Calculated properties

Crystal & Symmetry & Case & Theory & Result \\
\hline
hexagonal intermetallic Ru$_{5}$Ni & P$\bar{6}$m2 & at a pressure of 10 GPa & r2SCAN-L & near-Fermi-level density of states (DOS, window half-width ≈ 0.2 eV) 0.960 states/eV per atom \\
ZrRhAl2 & P4/mmm & - & SCAN & formation energy from the elements -0.7 eV/atom \\